Crystal  Symmetry  Method  Result
Ca3Ag7Ga4  C2/m  r2SCAN  Drude plasma energy ħΩ_p 4.21 eV; root-mean-square Fermi velocity 5.85 ×10⁵ m/s; ρ_0λ product 17.4 ×10⁻¹⁶ Ω m²; minimum plasma frequency 3.60 eV; ħω_p (max) 4.95 eV; ρλ along the most favorable axis 12.9 ×10⁻¹⁶ Ω m²
BaAg3Ge  I4mm  r2SCAN  Drude plasma energy ħΩ_p 3.41 eV; root-mean-square Fermi velocity 5.38 ×10⁵ m/s; ρ_0λ product 25.1 ×10⁻¹⁶ Ω m²; minimum plasma frequency 3.20 eV; ħω_p (max) 3.78 eV; ρλ along the most favorable axis 21.7 ×10⁻¹⁶ Ω m²
Fe2Pt2Cu3  C2/m  r2SCAN  Drude plasma energy ħΩ_p 5.35 eV; root-mean-square Fermi velocity 5.62 ×10⁵ m/s; ρ_0λ product 11.7 ×10⁻¹⁶ Ω m²; minimum plasma frequency 5.24 eV; ħω_p (max) 5.42 eV; ρλ along the most favorable axis 11.0 ×10⁻¹⁶ Ω m²
Ni2Zn3Sn2  P63/mmc  r2SCAN  Drude plasma energy ħΩ_p 5.72 eV; root-mean-square Fermi velocity 8.65 ×10⁵ m/s; ρ_0λ product 13.3 ×10⁻¹⁶ Ω m²; minimum plasma frequency 4.37 eV; ħω_p (max) 6.28 eV; ρλ along the most favorable axis 11.0 ×10⁻¹⁶ Ω m²
CaSc3Al8  R3m  r2SCAN  Drude plasma energy ħΩ_p 3.48 eV; root-mean-square Fermi velocity 3.56 ×10⁵ m/s; ρ_0λ product 16.1 ×10⁻¹⁶ Ω m²; minimum plasma frequency 3.22 eV; ħω_p (max) 3.61 eV; ρλ along the most favorable axis 15.3 ×10⁻¹⁶ Ω m²
Ti13Bi3  Amm2  r2SCAN  Drude plasma energy ħΩ_p 1.47 eV; root-mean-square Fermi velocity 1.68 ×10⁵ m/s; ρ_0λ product 42.0 ×10⁻¹⁶ Ω m²; minimum plasma frequency 1.31 eV; ħω_p (max) 1.68 eV; ρλ along the most favorable axis 32.9 ×10⁻¹⁶ Ω m²
Sc6MgCu5  Cmmm  r2SCAN  Drude plasma energy ħΩ_p 4.02 eV; root-mean-square Fermi velocity 4.02 ×10⁵ m/s; ρ_0λ product 12.8 ×10⁻¹⁶ Ω m²; minimum plasma frequency 3.92 eV; ħω_p (max) 4.09 eV; ρλ along the most favorable axis 12.1 ×10⁻¹⁶ Ω m²
Zr2CuGa3  P6_3/mmc  r2SCAN  Drude plasma energy ħΩ_p 3.18 eV; root-mean-square Fermi velocity 3.65 ×10⁵ m/s; ρ_0λ product 18.7 ×10⁻¹⁶ Ω m²; minimum plasma frequency 2.87 eV; ħω_p (max) 3.73 eV; ρλ along the most favorable axis 13.5 ×10⁻¹⁶ Ω m²
La3Sb2Se  Fddd  r2SCAN+rVV10  Drude plasma energy ħΩ_p 3.14 eV; root-mean-square Fermi velocity 6.04 ×10⁵ m/s; ρ_0λ product 31.0 ×10⁻¹⁶ Ω m²; minimum plasma frequency 2.92 eV; ħω_p (max) 3.30 eV; ρλ along the most favorable axis 28.1 ×10⁻¹⁶ Ω m²
Ca3Ag6Sn5  Immm  r2SCAN  Drude plasma energy ħΩ_p 4.18 eV; root-mean-square Fermi velocity 6.29 ×10⁵ m/s; ρ_0λ product 19.5 ×10⁻¹⁶ Ω m²; minimum plasma frequency 3.33 eV; ħω_p (max) 5.02 eV; ρλ along the most favorable axis 15.7 ×10⁻¹⁶ Ω m²
CaY2In  P4/mmm  r2SCAN  Drude plasma energy ħΩ_p 2.75 eV; root-mean-square Fermi velocity 3.86 ×10⁵ m/s; ρ_0λ product 26.2 ×10⁻¹⁶ Ω m²; minimum plasma frequency 1.92 eV; ħω_p (max) 3.08 eV; ρλ along the most favorable axis 20.9 ×10⁻¹⁶ Ω m²
CaRuSn  P4/nmm  r2SCAN  Drude plasma energy ħΩ_p 2.08 eV; root-mean-square Fermi velocity 3.61 ×10⁵ m/s; ρ_0λ product 44.0 ×10⁻¹⁶ Ω m²; minimum plasma frequency 1.24 eV; ħω_p (max) 2.39 eV; ρλ along the most favorable axis 34.4 ×10⁻¹⁶ Ω m²
Mg3Sn2  R-3c  r2SCAN  Drude plasma energy ħΩ_p 2.61 eV; root-mean-square Fermi velocity 6.45 ×10⁵ m/s; ρ_0λ product 53.8 ×10⁻¹⁶ Ω m²; minimum plasma frequency 1.68 eV; ħω_p (max) 3.85 eV; ρλ along the most favorable axis 31.5 ×10⁻¹⁶ Ω m²
Ba5Ga2Bi5  C2/m  r2SCAN+rVV10  Drude plasma energy ħΩ_p 1.48 eV; root-mean-square Fermi velocity 2.54 ×10⁵ m/s; ρ_0λ product 61.2 ×10⁻¹⁶ Ω m²; minimum plasma frequency 1.20 eV; ħω_p (max) 1.79 eV; ρλ along the most favorable axis 41.3 ×10⁻¹⁶ Ω m²
RuZn8  I4/mmm  r2SCAN  Drude plasma energy ħΩ_p 5.60 eV; root-mean-square Fermi velocity 7.28 ×10⁵ m/s; ρ_0λ product 12.6 ×10⁻¹⁶ Ω m²; minimum plasma frequency 5.35 eV; ħω_p (max) 6.07 eV; ρλ along the most favorable axis 12.1 ×10⁻¹⁶ Ω m²
Sc3SnCN  P-3m1  r2SCAN  Drude plasma energy ħΩ_p 3.83 eV; root-mean-square Fermi velocity 5.27 ×10⁵ m/s; ρ_0λ product 21.6 ×10⁻¹⁶ Ω m²; minimum plasma frequency 0.25 eV; ħω_p (max) 4.68 eV; ρλ along the most favorable axis 14.4 ×10⁻¹⁶ Ω m²
La3Ni2Si4  C2/m  r2SCAN  Drude plasma energy ħΩ_p 3.10 eV; root-mean-square Fermi velocity 3.84 ×10⁵ m/s; ρ_0λ product 20.6 ×10⁻¹⁶ Ω m²; minimum plasma frequency 2.11 eV; ħω_p (max) 3.77 eV; ρλ along the most favorable axis 14.2 ×10⁻¹⁶ Ω m²
Tl3HgSe2  C2/m  r2SCAN+rVV10  Drude plasma energy ħΩ_p 2.93 eV; root-mean-square Fermi velocity 5.86 ×10⁵ m/s; ρ_0λ product 35.7 ×10⁻¹⁶ Ω m²; minimum plasma frequency 2.53 eV; ħω_p (max) 3.34 eV; ρλ along the most favorable axis 27.3 ×10⁻¹⁶ Ω m²
Sc2Co5NiB2  P4/mbm  r2SCAN  Drude plasma energy ħΩ_p 2.76 eV; root-mean-square Fermi velocity 2.50 ×10⁵ m/s; ρ_0λ product 20.0 ×10⁻¹⁶ Ω m²; minimum plasma frequency 2.09 eV; ħω_p (max) 3.75 eV; ρλ along the most favorable axis 12.2 ×10⁻¹⁶ Ω m²
Co3Ga  Immm  r2SCAN  Drude plasma energy ħΩ_p 6.48 eV; root-mean-square Fermi velocity 5.60 ×10⁵ m/s; ρ_0λ product 8.26 ×10⁻¹⁶ Ω m²; minimum plasma frequency 6.10 eV; ħω_p (max) 6.69 eV; ρλ along the most favorable axis 7.21 ×10⁻¹⁶ Ω m²
Zr2TiAs2  P4/mbm  r2SCAN  Drude plasma energy ħΩ_p 2.41 eV; root-mean-square Fermi velocity 3.42 ×10⁵ m/s; ρ_0λ product 31.3 ×10⁻¹⁶ Ω m²; minimum plasma frequency 2.31 eV; ħω_p (max) 2.45 eV; ρλ along the most favorable axis 30.9 ×10⁻¹⁶ Ω m²
Zr4PtCu  P4/mmm  r2SCAN  Drude plasma energy ħΩ_p 3.71 eV; root-mean-square Fermi velocity 4.17 ×10⁵ m/s; ρ_0λ product 16.6 ×10⁻¹⁶ Ω m²; minimum plasma frequency 2.89 eV; ħω_p (max) 4.05 eV; ρλ along the most favorable axis 13.8 ×10⁻¹⁶ Ω m²
NbRhGe  Pnma  r2SCAN  Drude plasma energy ħΩ_p 1.61 eV; root-mean-square Fermi velocity 2.80 ×10⁵ m/s; ρ_0λ product 56.4 ×10⁻¹⁶ Ω m²; minimum plasma frequency 1.43 eV; ħω_p (max) 1.77 eV; ρλ along the most favorable axis 48.1 ×10⁻¹⁶ Ω m²
Y3InAl  Cmcm  r2SCAN  Drude plasma energy ħΩ_p 2.65 eV; root-mean-square Fermi velocity 3.62 ×10⁵ m/s; ρ_0λ product 27.2 ×10⁻¹⁶ Ω m²; minimum plasma frequency 1.68 eV; ħω_p (max) 3.02 eV; ρλ along the most favorable axis 21.5 ×10⁻¹⁶ Ω m²
Ag2BiAsTe4  P2/m  r2SCAN+rVV10  Drude plasma energy ħΩ_p 2.11 eV; root-mean-square Fermi velocity 4.95 ×10⁵ m/s; ρ_0λ product 59.3 ×10⁻¹⁶ Ω m²; minimum plasma frequency 2.02 eV; ħω_p (max) 2.26 eV; ρλ along the most favorable axis 54.1 ×10⁻¹⁶ Ω m²
NdCr4Al8  I4/mmm  r2SCAN  Drude plasma energy ħΩ_p 2.08 eV; root-mean-square Fermi velocity 3.31 ×10⁵ m/s; ρ_0λ product 39.0 ×10⁻¹⁶ Ω m²; minimum plasma frequency 1.67 eV; ħω_p (max) 2.26 eV; ρλ along the most favorable axis 33.5 ×10⁻¹⁶ Ω m²
ZrVAs  Pnma  r2SCAN  Drude plasma energy ħΩ_p 1.24 eV; root-mean-square Fermi velocity 2.07 ×10⁵ m/s; ρ_0λ product 73.8 ×10⁻¹⁶ Ω m²; minimum plasma frequency 1.12 eV; ħω_p (max) 1.42 eV; ρλ along the most favorable axis 61.4 ×10⁻¹⁶ Ω m²
Sr4Mg3Ag2  C2/m  r2SCAN  Drude plasma energy ħΩ_p 3.30 eV; root-mean-square Fermi velocity 4.44 ×10⁵ m/s; ρ_0λ product 22.2 ×10⁻¹⁶ Ω m²; minimum plasma frequency 2.86 eV; ħω_p (max) 3.81 eV; ρλ along the most favorable axis 17.8 ×10⁻¹⁶ Ω m²
thulium tritelluride  Cmcm  r2SCAN+rVV10  Drude plasma energy ħΩ_p 6.10 eV; root-mean-square Fermi velocity 14.9 ×10⁵ m/s; ρ_0λ product 20.3 ×10⁻¹⁶ Ω m²; minimum plasma frequency 0.59 eV; ħω_p (max) 7.62 eV; ρλ along the most favorable axis 13.1 ×10⁻¹⁶ Ω m²
perovskite-type TmRh3B  -  r2SCAN  Drude plasma energy ħΩ_p 3.55 eV; root-mean-square Fermi velocity 3.30 ×10⁵ m/s; ρ_0λ product 14.2 ×10⁻¹⁶ Ω m²; spin polarization of the current -25 %
CrTi3S6  P-31c  r2SCAN  Drude plasma energy ħΩ_p 2.01 eV; root-mean-square Fermi velocity 2.64 ×10⁵ m/s; ρ_0λ product 33.4 ×10⁻¹⁶ Ω m²; minimum plasma frequency 0.93 eV; ħω_p (max) 2.37 eV; ρλ along the most favorable axis 24.4 ×10⁻¹⁶ Ω m²
La2RhZnIn  P21/m  r2SCAN  Drude plasma energy ħΩ_p 2.76 eV; root-mean-square Fermi velocity 4.07 ×10⁵ m/s; ρ_0λ product 27.9 ×10⁻¹⁶ Ω m²; minimum plasma frequency 2.37 eV; ħω_p (max) 3.24 eV; ρλ along the most favorable axis 21.5 ×10⁻¹⁶ Ω m²